Crystal & Functional & Remark & Result \\
\hline
film of Pb(111) on baddeleyite-type HfO$_{2}$(001) & r2SCAN+rVV10 & this method failed a lab check: a work of adhesion's change between two substrates & ideal work of separation 0.47 J/m²; min(W$_{sep}$, 2γ_metal) 0.47 J/m²; contact angle 89 ° \\
hexagonal ZrNi$_{3}$(10$\bar{1}$0)/orthorhombic Si$_{2}$N$_{2}$O(010) & r2SCAN+rVV10 & - & shortest interfacial contact distance 1.90 angstrom; dipole potential step across the interface -1.22 eV \\
film of Sn(100) on NbSi$_{2}$(11$\bar{2}$1) & r2SCAN+rVV10 & - & ideal work of separation 1.76 J/m²; contact angle 0 °; interfacial spacing d 2.30 angstrom \\
orthorhombic PbZrO$_{3}$(001)/tetragonal BaTiO$_{3}$(100) junction & r2SCAN+rVV10 with HSE06 band edges & - & valence band offset of PbZrO$_{3}$ with respect to BaTiO$_{3}$ 0.77 eV; conduction band offset of PbZrO$_{3}$ with respect to BaTiO$_{3}$ 1.02 eV \\
crystalline Cu$_{3}$W on amorphous ZrO$_{2}$, interfacial oxygen 7 nm⁻² & r²SCAN & a learned potential made the glass; this method failed its lab check & metal gate effective work function 4.477 eV \\
film of Nb(110) on LaScO$_{3}$(100) & r2SCAN+rVV10 & - & interfacial spacing d 1.51 angstrom \\
rhombohedral Al$_{2}$O$_{3}$(11$\bar{2}$3)/tetragonal Ba$_{4}$Sb$_{2}$O(001) & r2SCAN+rVV10 & - & ideal work of separation 1.32 J/m²; shortest interfacial contact distance 2.55 angstrom; dipole potential step across the interface 0.36 eV \\
Ga$_{2}$AsSb(001) with a Ti overlayer & r2SCAN with HSE06 band edges & this method failed a lab check: a barrier's change between two contacts on one III–V crystal; this method failed a lab check: a barrier's change between two nitrides or other such compounds on Si or Ge & n-SBH -0.01 eV; p-SBH 0.42 eV \\
amorphous MgSnO$_{3}$ on a Ge substrate & dielectric-dependent PBE0 & a learned potential made the glass; this method failed its lab check & calculated insulator band gap 4.000 eV \\
InP/InAlAs (In content 12.5%) heterostructure grown on In$_{0.8125}$Ga$_{0.1875}$P(001) & HSE06 + SOC & - & conduction band offset of In$_{0.125}$Al$_{0.875}$As with respect to InP 0.413 eV; valence band offset of InP with respect to In$_{0.125}$Al$_{0.875}$As 0.000 eV; calculated E$_{g}$(InP) 1.406 eV; calculated E$_{g}$(In$_{0.125}$Al$_{0.875}$As) 1.820 eV \\
Si(111) with an Y$_{5}$Si$_{3}$ overlayer, with Ge segregated at the interface & r2SCAN with HSE06 band edges & this method failed its lab check & n-SBH 0.30 eV; p-SBH 0.82 eV \\
LaPd3 on AlN(10-10) & r2SCAN with HSE06 band edges & this method failed its lab check & n-SBH 2.48 eV; p-SBH 3.13 eV \\
tetragonal HfO$_{2}$(001)/hexagonal WN(10$\bar{1}$2), which rearranged & r2SCAN+rVV10 & this method missed its lab check & out-of-plane electronic dielectric constant of the film 4.44 \\
Si(111) with a ZrRu overlayer & r2SCAN with HSE06 band edges & this method failed its lab check & n-SBH 0.36 eV; p-SBH 0.76 eV \\
vertical TiNBr/In2Se3-tet heterostructure of monolayers & r2SCAN+rVV10 & unreliable, as it has next to no gap & interlayer binding energy 11.00 meV/Å²; vdW gap width 3.498 angstrom; interlayer dipole step 0.28 eV \\
cubic TiRu(111)/corundum-type Mg$_{4}$Nb$_{2}$O$_{9}$(0001) & r2SCAN+rVV10 & - & shortest interfacial contact distance 2.00 angstrom; dipole potential step across the interface 1.28 eV \\
AlSb/InAs0.9375Sb0.0625 on GaSb(001) & HSE06 + SOC & - & conduction band offset of InAs$_{0.9375}$Sb$_{0.0625}$ with respect to AlSb -1.387 eV; valence band offset of AlSb with respect to InAs$_{0.9375}$Sb$_{0.0625}$ 0.140 eV; calculated E$_{g}$(AlSb) 1.456 eV; calculated E$_{g}$(InAs$_{0.9375}$Sb$_{0.0625}$) 0.208 eV \\
film of TiAl(101) on Zr-terminated SrZrO$_{3}$(010) & r2SCAN+rVV10 & this method failed a lab check: a work of adhesion's change between two substrates & ideal work of separation 1.57 J/m²; min(W$_{sep}$, 2γ_metal) 1.57 J/m²; contact angle 103 ° \\
tetragonal WB(001)/β-W(100) & r2SCAN+rVV10 & - & ideal work of separation 6.16 J/m²; shortest interfacial contact distance 2.26 angstrom; work function of WB minus that of W -0.46 eV \\
TiAl(101) on Pd-ended PdCoO2(0001) (delafossite structure) & r2SCAN+rVV10 & - & interfacial spacing d 1.98 angstrom \\
Si(111) with a MgEr overlayer & r2SCAN with HSE06 band edges & this method failed its lab check; 4f levels left out & n-SBH 0.24 eV; p-SBH 0.87 eV \\
hexagonal LaCu$_{2}$(0001)/orthorhombic AuSn$_{4}$(001) & r2SCAN+rVV10 & - & ideal work of separation 2.15 J/m²; shortest interfacial contact distance 2.56 angstrom; work function of LaCu$_{2}$ minus that of AuSn$_{4}$ 0.04 eV \\
tetragonal CuInS$_{2}$(110)/cubic ZnSe(110) junction & HSE06 & this method missed its lab check & conduction band offset of CuInS$_{2}$ with respect to ZnSe -0.73 eV \\
trigonal Te(10$\bar{1}$0)/hexagonal BN(0001) & r2SCAN+rVV10 & - & ideal work of separation 0.25 J/m²; shortest interfacial contact distance 3.45 angstrom; dipole potential step across the interface 0.22 eV \\
cubic CoSi(110)/orthorhombic LaYO$_{3}$(001) & r2SCAN+rVV10 & this method failed a lab check: work of separation & ideal work of separation 1.90 J/m² \\
cubic Ba$_{2}$MgWO$_{6}$(111)/tetragonal La$_{2}$Pd$_{2}$O$_{5}$(110) junction & r2SCAN+rVV10 with HSE06 band edges & - & valence band offset of Ba$_{2}$MgWO$_{6}$ with respect to La$_{2}$Pd$_{2}$O$_{5}$ -0.49 eV; conduction band offset of Ba$_{2}$MgWO$_{6}$ with respect to La$_{2}$Pd$_{2}$O$_{5}$ 0.94 eV \\
hexagonal Cd(10$\bar{1}$1)/cubic CdS(110) & r2SCAN+rVV10 & this method failed a lab check: work of separation & ideal work of separation 0.68 J/m² \\
cubic Ti$_{2}$C(110)/tetragonal ZrH$_{2}$(101) & r2SCAN+rVV10 & - & ideal work of separation 2.93 J/m²; shortest interfacial contact distance 1.85 angstrom; work function of Ti$_{2}$C minus that of ZrH$_{2}$ 0.20 eV \\
monoclinic MoO$_{2}$(010)/α-B$_{6}$O(0001) & r2SCAN+rVV10 & - & shortest interfacial contact distance 1.39 angstrom; dipole potential step across the interface 1.36 eV \\
P63/mmc RhTe(10-10) on Pm-3m BaSnO3(110) & r2SCAN+rVV10 with HSE06 band edges & this method failed a lab check: a barrier's change between two metals on one substrate & n-SBH -0.28 eV; p-SBH 2.86 eV \\
tetragonal BaSe$_{3}$(100)/rhombohedral SrNiF$_{6}$(10$\bar{1}$0) & r2SCAN+rVV10 & - & ideal work of separation 0.88 J/m²; shortest interfacial contact distance 1.85 angstrom; dipole potential step across the interface -2.11 eV \\
largely disordered Re3Y on amorphous HfO2 with 2 O/nm² between them & r2SCAN with HSE06 band edges & a learned potential made the glass; doubtful & p-SBH 4.377 eV \\